crystal, space group, case, functional, remark, result
vacuum-separated HfO2 (100) slab containing 6 cation planes and constructed from the non-centrosymmetric orthorhombic structure (space group Pca2_1), -, "polar along c, each face carrying 3 H2O per 25 Å² surface cell", HSE06 on r²SCAN+rVV10 geometries, not checked against measurements; some molecules are loosely bound and turn easily; sensitive to the arrangement of H; the k-mesh can miss a band edge, ionisation energy (face with the higher vacuum level) 7.34 eV; ionisation energy (face with the lower vacuum level) 7.31 eV; electron affinity (face with the higher vacuum level) 1.08 eV; electron affinity (face with the lower vacuum level) 1.05 eV; calculated band gap (counting any surface states) 6.3 eV
gas-phase reaction HfCpCl3 + SiH3NHSiH3 → Hf(N(SiH3)2)Cl3 + CpH, -, second reactant: a molecular model of an imide bridge; surface modeled: silicon nitride, transition-state theory with Eckart tunneling on PBE0-D3(BJ)//ωB97X-D3(BJ), "not checked against measurements; another of the model's groups binds in the highest saddle, which may lie too low", "log10 of the rate constant in cm³ molecule⁻¹ s⁻¹ (100 °C, high-pressure limit) -31.6; log10 of the rate constant in cm³ molecule⁻¹ s⁻¹ (200 °C, high-pressure limit) -28.5; log10 of the rate constant in cm³ molecule⁻¹ s⁻¹ (300 °C, high-pressure limit) -26.4; log10 of the rate constant in cm³ molecule⁻¹ s⁻¹ (400 °C, high-pressure limit) -24.8"
"cleavage of hydrogen from surface-bound CH2NH2, with CHNH2 and H both staying adsorbed, on TaSi2(10-12) terminated by silicon", -, -, harmonic transition-state theory on r²SCAN+rVV10//rev-vdW-DF2, the same calculation in rev-vdW-DF2 missed its lab check on barriers; the surface itself rearranges, "log10 of the backward rate constant in s⁻¹ (300 °C, per site at unit coverages) 5.0"
indium gallium zinc oxide, P2/m, "Al_Ga–F_i, Ga and Zn ordered in rows, charge +2, spin 3/2, about C1 symmetry, nucleus: Zn with 4 O at 1.94 to 2.00 Å, 4.23 Å from the atom with the most spin", HSE06, the isotropic part lacks core polarization, isotropic ⁶⁷Zn hyperfine coupling a -7.72 MHz; axial ⁶⁷Zn hyperfine coupling b (A∥ = a + 2b) 0.41 MHz